r2SCAN meta-GGA run on amorphous Ga-Zn oxide (Ga:Zn = 1:5), O atom (bonded to 1 Ga and 3 Zn; 2.74 Å from the defect) at an O vacancy holding one H (charge +1; as H on metal; the missing O was bonded to 4 Zn; nearest metals Zn at 1.9 Å, Zn at 2.0 Å, Zn at 2.0 Å, Zn at 2.4 Å and Zn at 3.1 Å) (remark: such values missed their lab check; a learned potential made the glass; the sign means little, as η is near 1) finished: ¹⁷O quadrupolar coupling constant C_Q = -2.16 MHz, electric field gradient asymmetry parameter = 0.97
r2SCAN meta-GGA run on amorphous mixed oxide of indium, gallium and zinc in the atomic proportions 2:1:3, O atom (bonded to 2 Ga and 1 Zn; to 1 Ga and 2 Zn without the defect; 2.78 Å from the defect) at an O vacancy with one H 2.2 Å away (charge -1; as H on metal; the missing O was bonded to 1 Ga and 2 Zn; the metals nearest to the vacant site are In at 1.6 Å, In at 1.8 Å, Ga at 2.5 Å, Zn at 2.6 Å and Zn at 3.2 Å) (remark: such values missed their lab check; a learned potential made the glass; the structure isn't a minimum in HSE06; metals trap two of the electrons, and in HSE06 such forms are almost never as stable as charge +1; includes a lasting rearrangement of the glass) finished: ¹⁷O quadrupolar coupling constant C_Q = 5.24 MHz, electric field gradient asymmetry parameter = 0.55
HSE06 on r²SCAN geometries run on amorphous Ga-Zn-O with Ga:Zn = 1:2, O atom (bonded to 1 Ga and 2 Zn; 3.65 Å from the defect) at an O vacancy holding one H (charge +1; as H on metal; the missing O was bonded to 1 Ga and 2 Zn; nearest metals Ga at 1.8 Å, Zn at 1.9 Å, Zn at 2.6 Å, Zn at 3.4 Å and Ga at 3.4 Å) (remark: such values missed their lab check; a learned potential made the glass) finished: ¹⁷O quadrupolar coupling constant C_Q = 5.26 MHz
HSE06 on r²SCAN geometries run on amorphous Ga-Zn oxide (Ga:Zn = 1:1), O atom (neighbours Ga at 1.82 Å (which has 4 O), Zn at 1.89 Å (3 O), Ga at 1.89 Å (4 O); 2.89 Å from the defect) at an O vacancy (charge +2; the missing O was bonded to 2 Ga and 2 Zn; nearest metals Ga at 1.9 Å, Zn at 2.2 Å, Zn at 2.3 Å, Ga at 3.3 Å and Zn at 3.6 Å) (remark: such values missed their lab check; a learned potential made the glass; includes a lasting rearrangement of the glass) finished: ¹⁷O quadrupolar coupling constant C_Q = 6.20 MHz, electric field gradient asymmetry parameter = 0.75
HSE06 on r²SCAN geometries run on amorphous mixed oxide of indium, gallium and zinc in the atomic proportions 1:1:2, O atom (bonded to 1 In and 3 Zn at 1.93 to 2.14 Å), defect-free, melt-quenched sample 7 (remark: such values missed their lab check; a learned potential made the glass) finished: ¹⁷O quadrupolar coupling constant C_Q = 3.29 MHz
r2SCAN meta-GGA run on amorphous mixed oxide of indium, gallium and zinc in the atomic proportions 2:1:1, O atom (bonded to 1 In, 1 Ga and 1 Zn at 1.83 to 2.25 Å), defect-free, melt-quenched sample 8 (remark: such values missed their lab check; a learned potential made the glass) finished: ¹⁷O quadrupolar coupling constant C_Q = 5.11 MHz, electric field gradient asymmetry parameter = 0.71
LAK on r²SCAN geometries run on amorphous In-Zn-O with In:Zn = 5:1, O atom (bonded to 4 In; 2.75 Å from the defect) at an O vacancy (charge +2; the missing O was bonded to 2 In and 1 Zn; nearest metals Zn at 2.3 Å, In at 2.5 Å, In at 2.9 Å, Zn at 3.2 Å and In at 3.2 Å) (remark: such values missed their lab check; a learned potential made the glass) finished: ¹⁷O quadrupolar coupling constant C_Q = 3.18 MHz
r2SCAN meta-GGA run on amorphous mixed oxide of indium, gallium and zinc in the atomic proportions 2:3:1, O atom (bonded to 1 In, 1 Ga and 1 Zn; 3.28 Å from the defect) at an O vacancy (charge 0; the missing O was bonded to 1 In and 2 Ga; nearest metals Ga at 1.5 Å, In at 1.9 Å, Ga at 2.4 Å, Ga at 3.3 Å and Ga at 3.7 Å) (remark: such values missed their lab check; a learned potential made the glass) finished: ¹⁷O quadrupolar coupling constant C_Q = 4.38 MHz, electric field gradient asymmetry parameter = 0.71